Simulation summary

Within DFT (r2SCAN), Cu substituting for Zn in RbZnInAs2 in C2/m (1 in 6) is found to have an a of 13.72 angstrom, a cell length b of 4.231 angstrom, a unit-cell parameter c of 10.08 angstrom, an average nearest-neighbor distance at the 4-coordinate dopant site of 2.559 angstrom and a per-atom volume change ΔV/V$_{0}$ of -1.062 %.
VTi$_{2}$Zr$_{2}$N$_{5}$ in R$\bar{3}$m, rhombohedral was studied in DFT (r2SCAN), where its a equals 3.082 angstrom and its unit-cell parameter c equals 37.67 angstrom.
Gallium at the silicon position in Ni$_{2}$ZrSi$_{2}$ in I4/mmm, tetragonal (with 5.56% gallium) was studied in DFT (r2SCAN), where its a equals 3.757 angstrom, its unit-cell parameter c equals 9.656 angstrom, its average nearest-neighbor distance at the 5-coordinate dopant site equals 2.336 angstrom and its per-atom volume change ΔV/V$_{0}$ equals 0.497 %.
TiNi$_{6}$Ge$_{4}$ in P$\bar{6}$m2, hexagonal was studied in DFT (r2SCAN), where its a equals 6.755 angstrom, its unit-cell parameter c equals 3.548 angstrom, its theoretical density equals 8.179 g/cm3, its ⟨d$_{NN}$⟩ equals 2.348 angstrom and its average nearest-neighbor distance around Ge (CN = 6) equals 2.364 angstrom.
Within DFT (r2SCAN), gallium at the cadmium position in wurtzite cadmium selenide (1 out of 18) is found to have an a of 4.335 angstrom, a unit-cell parameter c of 7.079 angstrom and a per-atom volume change ΔV/V$_{0}$ of -0.190 %.
Sr substituting for Ba in BaPtAuAs2 in Cmme (1 in 6) was studied in DFT (r2SCAN), where its a equals 6.513 angstrom, its cell length b equals 6.516 angstrom, its unit-cell parameter c equals 10.27 angstrom, its average nearest-neighbor distance at the 18-coordinate dopant site equals 3.489 angstrom and its per-atom volume change ΔV/V$_{0}$ equals -0.696 %.
Phosphorus at the tellurium position in Cu$_{3}$MoTe$_{4}$ in P$\bar{4}$3m, cubic (1 out of 16) was studied in DFT (r2SCAN), where its a equals 5.867 angstrom, its average nearest-neighbor distance at the 4-coordinate dopant site equals 2.286 angstrom and its per-atom volume change ΔV/V$_{0}$ equals -1.311 %.
Within DFT (r2SCAN), In$_{3}$CuPd$_{2}$ in P4/mmm, tetragonal is found to have an a of 3.303 angstrom, a unit-cell parameter c of 9.468 angstrom, a theoretical density of 9.983 g/cm3, a ⟨d$_{NN}$⟩ of 2.812 angstrom and an average nearest-neighbor distance around Cu (CN = 14) of 2.988 angstrom.
V substituting for Ta (site 1 of 3) in TaSe2 in P-6m2 (1 in 12) was studied in r2SCAN+D3(BJ) (remark: doubtful: the cells may be in different spin or electronic states, so their differences needn't come from the stated change), where its a equals 3.450 angstrom, its unit-cell parameter c equals 25.78 angstrom and its per-atom volume change ΔV/V$_{0}$ equals 0.645 %.
Within DFT (r2SCAN), Cu6MnWSe8 in P-4m2 is found to have an a of 7.895 angstrom and a unit-cell parameter c of 5.596 angstrom.
Calcium at the magnesium position (next to 12 Mg) in RuSc$_{2}$Mg$_{3}$ in P4/mmm, tetragonal (1 out of 27) was studied in DFT (r2SCAN), where its a equals 3.225 angstrom, its unit-cell parameter c equals 12.32 angstrom, its average nearest-neighbor distance at the 12-coordinate dopant site equals 3.264 angstrom and its per-atom volume change ΔV/V$_{0}$ equals 2.153 %.
Hg substituting for Al in Heusler MnFe2Al in Fm-3m (1 in 8) was studied in DFT (PBEsol) (remark: not the ground state), where its a equals 5.641 angstrom, its average nearest-neighbor distance at the 8-coordinate dopant site equals 2.537 angstrom and its per-atom volume change ΔV/V$_{0}$ equals 2.178 %.
Calcium at the lanthanum position in Al$_{6}$CuLa$_{2}$Si$_{4}$ in R$\bar{3}$m, rhombohedral (1 out of 8) was studied in DFT (r2SCAN), where its a equals 4.162 angstrom, its unit-cell parameter c equals 52.67 angstrom, its average nearest-neighbor distance at the 6-coordinate dopant site equals 3.062 angstrom and its per-atom volume change ΔV/V$_{0}$ equals -0.297 %.
Within DFT (r2SCAN), Au$_{2}$Sr$_{2}$Sb in Immm, orthorhombic is found to have an a of 4.650 angstrom, a cell length b of 6.728 angstrom and a unit-cell parameter c of 8.818 angstrom.
Co substituting for Pd (next to 7 Ge and 1 Pd) in Pd3Ge4 in R-3m (1 in 12) was studied in DFT (r2SCAN), where its a equals 3.911 angstrom, its unit-cell parameter c equals 27.02 angstrom, its average nearest-neighbor distance at the 8-coordinate dopant site equals 2.447 angstrom and its per-atom volume change ΔV/V$_{0}$ equals -2.063 %.
Within DFT (r2SCAN), rhodium at the iron position in iron trigallide (FeGa$_{3}$) in P4$_{2}$/mnm, tetragonal (1 out of 8) (remark: doubtful) is found to have an a of 6.225 angstrom, a unit-cell parameter c of 6.526 angstrom, an average nearest-neighbor distance at the 9-coordinate dopant site of 2.533 angstrom and a per-atom volume change ΔV/V$_{0}$ of 1.780 %.
Selenium at the sulfur position (next to 1 Cd and 3 Mo) in Chevrel-type CdMo$_{6}$S$_{8}$ (1 out of 16) was studied in DFT (r2SCAN), where its a equals 9.423 angstrom, its unit-cell parameter c equals 10.92 angstrom, its average nearest-neighbor distance at the 4-coordinate dopant site equals 2.517 angstrom and its per-atom volume change ΔV/V$_{0}$ equals 0.777 %.
Tantalum at the titanium position (6-fold site) in AlW$_{2}$Ti$_{2}$C$_{3}$ in P6$_{3}$mc, hexagonal (with 25% tantalum) was studied in DFT (r2SCAN), where its a equals 3.062 angstrom, its unit-cell parameter c equals 23.62 angstrom, its average nearest-neighbor distance at the 6-coordinate dopant site equals 2.205 angstrom and its per-atom volume change ΔV/V$_{0}$ equals 1.790 %.
Within DFT (r2SCAN), bromine at the oxygen position (site 1 of 3) in ordered Cd$_{0.25}$Zn$_{0.75}$O in Pmn2$_{1}$, orthorhombic (1 out of 16) is found to have an a of 6.753 angstrom, a cell length b of 5.883 angstrom, a unit-cell parameter c of 5.417 angstrom, an average nearest-neighbor distance at the 4-coordinate dopant site of 2.593 angstrom and a per-atom volume change ΔV/V$_{0}$ of 5.197 %.
Within DFT (PBEsol), scandium at the yttrium position (site 2 of 2) in Y$_{6}$As$_{5}$S in C2/m, monoclinic (1 out of 18) is found to have an a of 6.970 angstrom, a cell length b of 12.06 angstrom, a unit-cell parameter c of 6.970 angstrom, an average nearest-neighbor distance at the 6-coordinate dopant site of 2.780 angstrom and a per-atom volume change ΔV/V$_{0}$ of -0.870 %.
Ti$_{5}$Ge$_{3}$O in P6$_{3}$/mcm, hexagonal was studied in DFT (r2SCAN), where its a equals 7.498 angstrom and its unit-cell parameter c equals 5.212 angstrom.
Platinum at the palladium position in InAgAuPd in I$\bar{4}$m2, tetragonal (1 out of 8) was studied in DFT (r2SCAN), where its a equals 4.224 angstrom, its unit-cell parameter c equals 7.800 angstrom, its average nearest-neighbor distance at the 12-coordinate dopant site equals 2.914 angstrom and its per-atom volume change ΔV/V$_{0}$ equals 0.023 %.
Within DFT (PBEsol), Ga$_{4}$BNP$_{4}$ in Cm, monoclinic is found to have an a of 11.67 angstrom, a cell length b of 3.593 angstrom, a unit-cell parameter c of 8.851 angstrom, a theoretical density of 4.363 g/cm3, a ⟨d$_{NN}$⟩ of 2.055 angstrom and a conventional unit cell angle β of 118.7 °.
Tellurium at the astatine position in AgCa$_{2}$O$_{6}$At in R3, rhombohedral (1 out of 4) was studied in DFT (r2SCAN), where its a equals 5.752 angstrom, its unit-cell parameter c equals 14.68 angstrom, its average nearest-neighbor distance at the 6-coordinate dopant site equals 1.943 angstrom and its per-atom volume change ΔV/V$_{0}$ equals -2.221 %.